DFT results

According to LDA, FeRu2Ti3 in P4/mmm, tetragonal (remark: doubtful: it includes the strain energy of another functional's geometry) has a formation energy per atom of -0.64 eV atom⁻¹.
According to PBEsol, In2Ni6SbSn3 in Pmm2, orthorhombic has a formation energy per atom of -0.25 eV atom⁻¹.